First-principles data

Within TASK, substitutional N on the Si sublattice with added H, close to the interface of SiO2 on Si(001) (model 2) (Si side of interface 1, d = 8.3 Å) (remark: one site in one model; one charge is only metastable; the passivant doesn't stay bonded at the defect; the same calculation in HSE06 missed its lab check) is found to have a (+1/0) charge transition level above the Si VBM of -0.85 eV.

Within TASK, V_O+F near the interface of the Al-doped HfO2/SiO2 stack on Si(001) (0.5 Å into the amorphous SiO2 from interface 2, the first interface of SiO2 with HfO2) (remark: one site in one model; the passivant doesn't stay bonded at the defect; includes a wider rearrangement of the stack; the same calculation in HSE06 missed its lab check) is found to have a (+1/-1) charge transition level above the Si VBM of 0.13 eV.

H interstitial near the interfaces of ZrO2 on SiO2 on Si(001) (depth 0.4 Å in the amorphous ZrO2, from interface 2 (the first interface between SiO2 and ZrO2), 1 O neighbours in charge state +1, 2 Zr in charge state -1) was studied in TASK (remark: one site in one model; one charge is only metastable; includes a wider rearrangement of the stack; the H stays a proton, with its electrons on the stack's own atoms; the same calculation in HSE06 missed its lab check), where its (+1/0) charge transition level above the Si VBM equals 1.24 eV.

Within HISS, V_N + H near the Si3N4/Si(001) interface (3.7 angstroms inside the Si3N4 (amorphous) from interface 1) (remark: one site in one model; the passivant doesn't stay bonded at the defect; its depth differs with its charge; the same calculation in HSE06 missed its lab check) is found to have a (+2/0) charge transition level above the Si VBM of 0.08 eV.

Within HSE06, a single Si vacancy in the near-interface region of Si4O5N2 on (001)-oriented Si (d = 0.6 Å into Si from interface 2, site coordinated by 2 O and 2 Si atoms) (remark: one site in one model; one charge is only metastable; includes a wider rearrangement of the stack; its rebonding leaves an atom further out short of a bond; this method missed its lab check) is found to have a (+2/0) charge transition level above the Si VBM of -0.29 eV, an E_c − E(+2/0), Si of 1.42 eV, a +2/0 trap level above the valence band edge of amorphous Si4O5N2 of 1.92 eV and a CTL (+2/0) depth below the a-Si4O5N2 CBM of 4.09 eV.

V_O near the Al2O3/Si(001) interface (interface no. 2, lower (001) face of Si/amorphous Al2O3, 6.7 Å from the interface into the Al2O3, site coordinated by 3 Al) was studied in TASK (remark: one site in one model; the same calculation in HSE06 missed its lab check), where its (+1/0) charge transition level above the Si VBM equals 0.99 eV.

Within TASK, substitutional P on the Si site with added H near the HfO2/Si(001) interface (top interface HfO2/Si(001), no. 1, 3.1 Å on the Si side) (remark: one site in one model; a metastable level in HSE06; its depth differs with its charge; the same calculation in HSE06 missed its lab check) is found to have a (+1/0) charge transition level above the Si VBM of 0.14 eV.

Within TASK, a Si vacancy with added 3 H near the interface of Si2N2O on Si(001) (3.5 Å into the Si from interface 1) (remark: one site in one model; one charge is only metastable; an unsure charge correction; a broken-symmetry spin state; the same calculation in HSE06 missed its lab check) is found to have a (+2/+1) charge transition level above the Si VBM of -0.04 eV.